First-principles data

r2SCAN meta-GGA predicts that w-AlN:Sc with Sc at 50% of cation sites, filling adjacent (0001) cation layers successively (stress-free, Al24Sc24N48 cell, lowest unconstrained path found for polarization reversal in 48 formula units) (remark: not checked against measurements; the path passes a structure below both polar states; its saddle is one of uniform reversal) has a switching barrier of 41.9 meV per formula unit.